DFT results

hexagonal Co (cobalt) (space group P63/mmc), freestanding 1.84 nm (11-20) film, 15-monolayer film, J ∥ [1-100], 300 K; r2SCAN on rescaled PBEsol geometries (remark: not checked against measurements; a lower magnetic state may have been missed); ballistic conductance per unit width for a Fermi level shift of -0.2 eV 19.9 G₀/nm; ballistic conductance per unit width for a Fermi level shift of -0.1 eV 20.5 G₀/nm; ballistic conductance per unit width for a Fermi level shift of +0.1 eV 20.2 G₀/nm; ballistic conductance per unit width for a Fermi level shift of +0.2 eV 21.3 G₀/nm
chlorinated α-Al2O3(0001) with 5.1 terminal Cl and 5.1 bridging OH per nm², reaction O-H* + AlCl3 → O-AlCl2* + HCl (first ligand exchange), computational cell spanning 1.37 nm^2; transition-state theory on r2SCAN+rVV10 (remark: this method missed its lab check on barriers; a higher saddle may lie on the way); base-10 log of the elementary-step rate constant, in s⁻¹, from the adsorbed initial state at 300 °C -3.5; base-10 log of the elementary-step rate constant, in s⁻¹, from the adsorbed initial state at 400 °C -1.3
reaction Ir(cod)(Cp)* → Ir(cyclo[CCHCHCHCH])(cod)* + H* on Ir(211) precovered with 1.6 (Cp) per nm², 1.82 nm² cell, cod: 1,5-cyclooctadiene; harmonic transition-state theory on rev-vdW-DF2 (remark: this method missed its lab check on clean surfaces' barriers; an adsorbate's ring lies on the surface, and has nearly left its metal; the barrier may be far too high, as the path may not begin at the reactant's lowest pose; may be too fast, as any rise to the separated fragments isn't counted); log10 of the forward rate constant in s⁻¹ at 200 °C 6.7; log10 of the forward rate constant in s⁻¹ at 300 °C 7.8; log10 of the forward rate constant in s⁻¹ at 400 °C 8.5
bare NiSi (010) substrate (Pnma axes, b < a, c), Cl atom (in Cl4W; bonded to W, and to Ni of the surface; Cl-W 2.35 Å, Cl-surface Ni 2.43 Å) of reacted WCl5 (split into Cl4W (on Ni and Si) and Cl (on Si)), adsorbate coverage of 0.89 per nm²; r2SCAN on r2SCAN+rVV10 geometries (remark: the thin slab distorts; the surface is metastable, as it has a lower form; other products may be lower); Bader charge on Cl in the ground state -0.54 e; Bader atomic charge q(Cl) in the core-hole final state, hole charge counted -0.02 e; adsorbate's uptake of Bader electrons in response to core ionisation (overstates the charge transfer) 0.68
reaction HI* → H* + I* on Al/Cu-terminated η2-CuAl(001) (axes b < c < a); harmonic transition-state theory on RPBE//rev-vdW-DF2 (remark: the saddle is mainly another motion than the bond's breaking); log10 of the forward rate constant in s⁻¹ at 200 °C 12.1; log10 of the forward rate constant in s⁻¹ at 300 °C 12.2; log10 of the forward rate constant in s⁻¹ at 400 °C 12.2; 300 °C reverse rate constant per site at unit coverages, log10(k/s⁻¹) -1.9; log10 of the reactive uptake coefficient per gas-surface collision at T = 300 °C -2.8
AlN(0001) with 3/4 ML of F (1 ML = one per top-layer Al atom), surface Al atom (bonded to 3 N, and to Cl of the adsorbate; 1.7 Å below the adsorbate-free surface's top heavy atom) beside reacted SiMe3Cl (split into C3H9Si (on F) and Cl (on Al)), adsorbate coverage of 1.00 per nm²; r2SCAN ΔSCF on r2SCAN+rVV10 geometries (remark: its lab check passed, but had no case like this; the slab has an unscreened polarization field; other products may be lower); relaxation contribution to the Al 2p3/2 chemical shift with respect to the substrate peak 0.13 eV
amorphous phase of TiSi2O6, reaction Si-O + H2O → Si-OH + H-O of one molecule with one Si-O bond, at the saddle point for breaking a typical 1.61 Å bond between the Si under attack (4 O neighbors) and the leaving O (2 Si neighbors, bond angle 155°); r2SCAN+rVV10 (remark: a learned potential made the glass; other bonds change too); atoms-in-molecules (AIM) charge on the Si undergoing attack 3.25 e; QTAIM charge of the leaving O atom -1.55 e; Bader charge of the molecule-derived O -1.35 e; QTAIM charge of the transferred H atom 0.66 e
cubic TaC (tantalum monocarbide) (space group Fm-3m), Re interstitial migration; optB86b-vdW on r2SCAN geometries (remark: not checked against measurements); 3D migration barrier 0.95 eV; formation energy of the highest transition state for Re migration, referenced to bulk Re 11.46 eV
transition state 3 of the Zr(OH)3-OZr(OH)3 + HF2⁻ reaction in water (Zr–O scission pathway, cluster model of ZrO2), 3 further explicit waters, etchant at 1 mol/L, a path on which the metal first binds the new group; at this point: Zr-O forms and Zr-O breaks; ωB97M-V/SMD//B3LYP-D4; Wiberg bond order (WBO) of the zirconium–oxygen bond to the leaving group 0.09; IAO net charge q(Zr) of the central atom 1.78 e; IAO atomic charge on the departing O atom -0.86 e; Wiberg bond order of the Zr–O bond being formed 0.27
amorphous Ga-Zn oxide (Ga:Zn = 1:2), Ga atom (bonded to 4 O; 3.46 Å from the defect) at an O vacancy (charge 0; the missing O was bonded to 1 Ga and 2 Zn; nearest metals Ga at 1.5 Å, Zn at 1.5 Å, Zn at 1.9 Å, Ga at 3.0 Å and Zn at 3.3 Å); r²SCAN (remark: such values missed their lab check; a learned potential made the glass); ⁷¹Ga quadrupole coupling constant (C_Q) -7.2 MHz; η (EFG) 0.72
Nb adatom on Mo(100); transition-state theory on r2SCAN+rVV10 with PBEsol's prefactor (remark: this method missed its lab check on barriers; the slab's magnetism may be an artefact); per-path rate constant for hopping in the lowest-barrier direction at 25 °C 2.1e-05 s⁻¹; per-path rate constant for hopping in the lowest-barrier direction at 100 °C 0.059 s⁻¹; per-path rate constant for hopping in the lowest-barrier direction at 250 °C 520 s⁻¹; per-path rate constant for hopping in the lowest-barrier direction at 400 °C 80000 s⁻¹
hafnon (hafnium orthosilicate), Cu_Hf defect, charge 0, spin 3/2, about Cs symmetry, nucleus: Si with 4 O at 1.57 to 1.67 Å, 3.49 Å from the atom with the most spin; r2SCAN on HSE06 geometries (remark: a lower, rearranged state exists; the ground state is unsure); spin density integrated over the atom's Voronoi cell -0.017 electrons
amorphous multicomponent oxide with In, Ga and Zn cations in a mole ratio of 2:3:1, O atom (bonded to 1 In, 1 Ga and 1 Zn; 3.01 Å from the defect) at an O vacancy with one H 2.5 Å away (charge -1; as H on metal; the missing O was bonded to 2 In, 1 Ga and 1 Zn; the metals nearest to the vacant site are In at 1.6 Å, Ga at 1.7 Å, Zn at 2.3 Å, In at 2.6 Å and In at 3.5 Å); LAK on r2SCAN geometries (remark: such values missed their lab check; a learned potential made the glass; metals trap two of the electrons, and in HSE06 such forms are almost never as stable as charge +1); ¹⁷O C_Q 4.98 MHz
monoclinic AuAl (space group P21/m), Cl_i defect, β = 92° cell, defect forces one Au out of its lattice position; r²SCAN (remark: may depend on the cell's size); point-defect relaxation volume from a 240-site supercell calculation 30.4 Å^3; minimum interatomic distance between the defect atom and Al 2.34 angstrom; net atomic charge of the Cl defect atom from Bader analysis -1.05 e
the reaction cyclo[CH(SiCl)CHCHCHCH]* → (Cp)* + SiCl* on Mo/Si-terminated tetragonal MoSi2(110); harmonic transition-state theory on RPBE//rev-vdW-DF2; log10 of the forward rate constant in s⁻¹ at 200 °C 6.3; log10 of the forward rate constant in s⁻¹ at 300 °C 7.6; log10 of the forward rate constant in s⁻¹ at 400 °C 8.6; 300 °C reverse rate constant per site at unit coverages, log10(k/s⁻¹) 8.4
a free-standing (0001) film of 6 cation layers cut from hexagonal (P-3m1) La2O3, indexed on a 3.9 × 3.9 × 6.1 Å cell, 2×2 cell, bare, doped with 2 Sr for La and 1 O vacancy per 53 Å² cell, dopants in the middle layers; PBEsol on r2SCAN+rVV10 geometries (remark: not checked against measurements); solution energy (taking up rock-salt SrO and giving off hexagonal La2O3) 0.600 eV per Sr; unsigned change in vacuum-level step relative to the undoped film 0.19 eV